{"compound": "wurtzite gallium mononitride", "space_group": "P6_3mc", "system": "gallium vacancy, charge 0, spin 3/2, about C3v symmetry, nucleus: Ga with 4 N at 1.92 to 1.95 Å, 1.92 Å from the atom with the most spin, mean of 3 alike", "method": "PBEsol on HSE06 geometries", "remark": "the isotropic part lacks core polarization", "Fermi contact term for ⁶⁹Ga [MHz]": -25.8, "⁶⁹Ga anisotropic hyperfine parameter b (A∥ = a + 2b) [MHz]": 1.11}
{"compound": "β-gallium sesquioxide", "space_group": "C2/m", "system": "oxygen vacancy paired with substitutional magnesium on the gallium site, charge 0, spin 1/2, on the O site with 3 Ga at a mean 1.91 Å and the Ga site with 6 O at a mean 2.00 Å, about C1 symmetry, nucleus: Ga with 3 O at 1.84 to 1.87 Å, with the most spin", "method": "r2SCAN on HSE06 geometries", "remark": "this charge is never the stable one; the isotropic part lacks core polarization; in a test radical the isotropic part was over 25% off the all-electron value", "Fermi contact term for ⁶⁹Ga [MHz]": 2401, "⁶⁹Ga anisotropic hyperfine parameter b (A∥ = a + 2b) [MHz]": 77.3}